At the ωB97X-D3(BJ) level, the reactant complex of the gas-phase ligand exchange WBr5 + SiH(CH3)3 → WHBr4 + SiBr(CH3)3 (doublet) shows a W–Br distance (bond broken in the reaction) of 2.45 Å, a MBO of the W–Br bond that breaks in the reaction of 1.08, a Si–H distance (bond broken in the reaction) of 1.53 Å, a MBO of the Si–H bond that breaks in the reaction of 0.54, a W–H distance (bond formed in the reaction) of 1.90 Å and a Mayer bond order of the W–H bond formed in the reaction of 0.30.